Simulation summary

When VTiSi4 [F222] is calculated with DFT-r2SCAN, the formation energy is -0.48 eV/atom. We ran DFT-r2SCAN on HgBe4I10 [I-4] and found that its electronic permittivity by r2SCAN is 2.87. When PtGaIrSiS2 [P21] (gap: own, wavelength: 248, thickness: 500) is calculated with DFT-r2SCAN, the calculated Kane energy of the transition across the least direct gap is 1.03 eV. When PF3 [P213] is calculated with HSE06+D3, the calculated band gap is 7.43 eV.